Q: What does MS2 give for BeMgSe₂ [P3m1]?
A: The hole mass (harmonic mean over directions) is 0.605 m_e.

Q: What does GGA-PBEsol give for AsB₂Sb [R3m] (+1.5% uniaxial deformation along [0001], cell otherwise fixed)?
A: The hole mass (harmonic mean over directions) is 0.225 m_e, the energy relative to the unstrained cell is 3.085 meV/atom and the uniaxial stress, positive in tension is 4.152 GPa.

Task: estimate the rSCAN result for AlN₂Y [P3m1] (biaxially strained by -2% in the (0001) plane).
Answer: hole mass (harmonic mean over directions) 1.246 m_e

Q: What does LDA (VWN) give for BGaP₂ [R3m] (remark: doubtful: the gap is so narrow that the bands may be inverted)?
A: The hole mass (harmonic mean over directions) is 0.259 m_e.

Q: What does GGA-PBE give for wurtzite BP (biaxially strained by +2.4% in the (11-20) plane)?
A: The hole mass (harmonic mean over directions) is 0.363 m_e.

Task: estimate the PBE+D3(BJ) result for AlAsGa₂P₂ [I-4m2].
Answer: hole mass (harmonic mean over directions) 0.223 m_e

Q: What does PW91 give for MgZnSSe [Pmm2] (+2.4% biaxial strain in the (010) plane)?
A: The hole mass (harmonic mean over directions) is 0.398 m_e, the energy relative to the unstrained cell is 7.873 meV/atom and the mean in-plane stress, positive in tension is 2.180 GPa.

Q: What does PW91 give for zinc-blende BeTe (+1% uniaxial strain parallel to [111])?
A: The hole mass (harmonic mean over directions) is 0.288 m_e, the energy relative to the unstrained cell is 0.789 meV/atom and the uniaxial stress, positive in tension is 1.126 GPa.

Measurements on unstrained C (diamond, Fd-3m) find a hole mass of 1.1 m_e (300 K).
Task: estimate the WC result for C [Fd-3m] (-0.8% biaxial strain in the (001) plane).
Answer: hole mass (harmonic mean over directions) 0.343 m_e, energy relative to the unstrained cell 2.592 meV/atom and mean in-plane stress, positive in tension -9.216 GPa

When unstrained O2Ti (anatase, I41/amd) is measured, the hole mass is 0.8 m_e.
Task: estimate the r²SCAN result for anatase O₂Ti (biaxially strained by +1% in the (001) plane).
Answer: hole mass (harmonic mean over directions) 1.437 m_e, energy relative to the unstrained cell 2.262 meV/atom and mean in-plane stress, positive in tension 3.045 GPa

Q: What does GGA-PBEsol give for Be₂CaSb₂ [P-3m1] (remark: doubtful: the gap is so narrow that the bands may be inverted)?
A: The hole mass (harmonic mean over directions) is 0.178 m_e.

Q: What does GGA-PBEsol give for rock-salt CaSe [Fm-3m] (under an applied pressure of 1 GPa)?
A: The hole mass (harmonic mean over directions) is 0.370 m_e, the shear modulus (Hill average) is 36.29 GPa, the Young's modulus (Hill average) is 89.62 GPa, the elastic constant C11 is 129.2 GPa and the elastic constant C12 is 19.92 GPa.

Task: estimate the GGA-PBEsol result for rock-salt CaTe (under an applied pressure of 1 GPa).
Answer: hole mass (harmonic mean over directions) 0.297 m_e, shear modulus (Hill average) 26.95 GPa, Young's modulus (Hill average) 67.34 GPa, elastic constant C11 105.0 GPa and elastic constant C12 14.60 GPa

Q: What does GGA-PBEsol give for InGa2AlAs4 [P-4m2] (on the lattice of InGa2AlP4)?
A: The hole mass (harmonic mean over directions) is 0.154 m_e.

Task: estimate the WC result for CaBe2As2 [P-3m1].
Answer: hole mass (harmonic mean over directions) 0.215 m_e

Q: What does r²SCAN+D3(BJ) give for rutile GeO2 [P42/mnm] (at 3 GPa)?
A: The hole mass (harmonic mean over directions) is 1.278 m_e.

As measured, CdSe (P63mc) at ambient pressure has a hole mass of 0.6 m_e.
Task: estimate the DFT-LDA result for wurtzite CdSe (under an applied pressure of 3 GPa).
Answer: hole mass (harmonic mean over directions) 0.148 m_e

Task: estimate the WC result for wurtzite BN.
Answer: hole mass (harmonic mean over directions) 0.694 m_e

Q: What does r²SCAN give for MgO [Fm-3m] (+4.5% shear strain between [001] and [110])?
A: The hole mass (harmonic mean over directions) is 0.906 m_e, the energy relative to the unstrained cell is 9.259 meV/atom and the shear stress is 7.144 GPa.

Q: What does GGA-PBE give for S₂TlY [R-3m] (lattice fixed to that of KYS₂)?
A: The hole mass (harmonic mean over directions) is 0.309 m_e.

Task: estimate the PBE+D3 result for Al3P2Sb [I-4m2] (+1.6% biaxial strain in the (001) plane, other dimensions held) (remark: doubtful).
Answer: hole mass (harmonic mean over directions) 0.267 m_e

Q: What does MS2 give for MgO₃Zn₂ [I4/mmm] (-2.25% uniaxial strain parallel to [001])?
A: The hole mass (harmonic mean over directions) is 1.080 m_e, the energy relative to the unstrained cell is 2.841 meV/atom and the uniaxial stress, positive in tension is -4.667 GPa.

Task: estimate the GGA-PBEsol result for STeZn₂ [P-4m2] (ε_biax = +3.6% in the (001) plane, all other strains zero).
Answer: hole mass (harmonic mean over directions) 0.211 m_e, energy relative to the unstrained cell 21.63 meV/atom and mean in-plane stress, positive in tension 4.216 GPa

Task: estimate the GFN1-xTB (tight binding) result for cubic AsB [F-43m].
Answer: hole mass (harmonic mean over directions) 0.203 m_e

Task: estimate the GGA-PBEsol result for Ga₂S₃ [R-3c].
Answer: hole mass (harmonic mean over directions) 0.552 m_e, shear modulus (Hill average) 32.02 GPa, Young's modulus (Hill average) 86.35 GPa, elastic constant C11 155.9 GPa, elastic constant C12 83.91 GPa and elastic constant C13 54.62 GPa

Q: What does GGA-PBEsol give for GaHSiSr [P3m1] (remark: doubtful: the gap is so narrow that the bands may be inverted)?
A: The hole mass (harmonic mean over directions) is 0.534 m_e.

When unstrained SZn (zincblende, F-43m) is measured, the hole mass is 0.59 m_e (300 K).
Q: What does r²SCAN give for sphalerite (SZn) (biaxially strained by -1.5% in the (001) plane)?
A: The hole mass (harmonic mean over directions) is 0.400 m_e, the energy relative to the unstrained cell is 2.569 meV/atom and the mean in-plane stress, positive in tension is -1.462 GPa.

Task: estimate the GGA-PBE result for AlInN₂ [R3m] (biaxially strained by +0.8% in the (0001) plane).
Answer: hole mass (harmonic mean over directions) 0.339 m_e

Task: estimate the r²SCAN result for CCaN₂ [R-3m] (biaxially strained by +0.8% in the (0001) plane).
Answer: hole mass (harmonic mean over directions) 0.875 m_e, energy relative to the unstrained cell 0.441 meV/atom and mean in-plane stress, positive in tension 0.887 GPa

Q: What does r²SCAN give for antifluorite Rb2Se [Fm-3m] (-1.5% biaxial strain in the (001) plane) (remark: doubtful)?
A: The hole mass (harmonic mean over directions) is 2.522 m_e.

Task: estimate the GGA-PBE result for MgO₂Zn [P4/mmm] (ε_biax = +2.4% in the (001) plane, all other strains zero).
Answer: hole mass (harmonic mean over directions) 0.769 m_e

Q: What does WC give for AlN₂Sc [P4/mmm] (+1.2% uniaxial strain parallel to [110])?
A: The hole mass (harmonic mean over directions) is 0.279 m_e.